Simulation summary

Task: estimate the PET-MAD-S 1.6+D3(BJ) (machine-learned potential) result for Cu2CaO2 (No. 141).
Answer: V/N 12.8 Å^3/atom

Q: What does r2SCAN meta-GGA give for PtAgW2 (No. 25)?
A: The ΔE_f is 0.27 eV per atom.